Calculated properties

## GaHg (P2_13, No. 198), [001] axis strained uniaxially by +2%
MS2 results
DOS within ~0.2 eV of EF: 0.416 states/eV per atom

## Li3BIn (Pm-3m, No. 221), with the lattice vectors of Sc3BIn
DFT-PBE results
DOS within ~0.2 eV of EF: 0.711 states/eV per atom

## AuAgSn2 (Pmma, No. 51), with the lattice vectors of AuCuSn2
AM05 results
DOS within ~0.2 eV of EF: 0.319 states/eV per atom

## PtCo2Si6 (Immm, No. 71)
LAK results
DOS within ~0.2 eV of EF: 0.257 states/eV per atom

## CsCl-type PdIn
MS2 results
DOS within ~0.2 eV of EF: 0.318 states/eV per atom
mean magnitude of the group velocity on the Fermi surface: 10.80 10⁵ m/s

## manganese arsenide (P6_3/mmc, No. 194)
revTPSS results
DOS within ~0.2 eV of EF: 0.626 states/eV per atom
degree of spin polarisation around EF: -24.58 %
highest spin magnetic moment among all atomic sites: 2.805 Bohr magnetons
lab value: ordered moment = 3.4 μB (NiAs type, for Mn)

## Fe2Co2Ni (R3m, No. 160)
DFT-PBEsol results
DOS within ~0.2 eV of EF: 1.080 states/eV per atom
degree of spin polarisation around EF: -39.28 %
highest spin magnetic moment among all atomic sites: 2.426 Bohr magnetons

## CaLaSn2O6 (R32, No. 155)
r²SCAN+D3(BJ) results
DOS within ~0.2 eV of EF: 0.111 states/eV per atom

## TaW (P4/nmm, No. 129)
LAK results
DOS within ~0.2 eV of EF: 0.677 states/eV per atom
mean magnitude of the group velocity on the Fermi surface: 6.090 10⁵ m/s

## FePdNi (Imm2, No. 44)
DFT-r2SCAN results
DOS within ~0.2 eV of EF: 0.577 states/eV per atom
mean magnitude of the group velocity on the Fermi surface: 4.465 10⁵ m/s
degree of spin polarisation around EF: -56.11 %
highest spin magnetic moment among all atomic sites: 3.166 Bohr magnetons

## InGaNBi (P3m1, No. 156), +3.38% [11-20]/[1-100] shear strain
rev-vdW-DF2 results
DOS within ~0.2 eV of EF: 0.201 states/eV per atom
mean magnitude of the group velocity on the Fermi surface: 9.478 10⁵ m/s
E(ε) − E(0): 2.099 meV/atom
stress in shear: 0.813 GPa

## TaNbN (P3m1)
WC results
DOS within ~0.2 eV of EF: 0.374 states/eV per atom
mean magnitude of the group velocity on the Fermi surface: 6.453 10⁵ m/s

## CoNiB2 (Amm2, No. 38)
DFT-PBEsol results
DOS within ~0.2 eV of EF: 0.514 states/eV per atom
mean magnitude of the group velocity on the Fermi surface: 3.297 10⁵ m/s

## ZrTaSiGe (Pmmm, No. 47), under an applied pressure of 4 GPa
DFT-PBE results
DOS within ~0.2 eV of EF: 0.460 states/eV per atom

## WReO6, atomically thin sheet, strained -1% along both in-plane axes
DFT-PBEsol results
DOS within ~0.2 eV of EF: 0.229 states/eV per atom
E(ε) − E(0): 4.052 meV/atom
average in-plane stress σ2D (+ tensile, − compressive): -3.543 N/m

## HfNbTi2Si4 (Pmmm, No. 47)
r²SCAN+SOC results
DOS within ~0.2 eV of EF: 0.527 states/eV per atom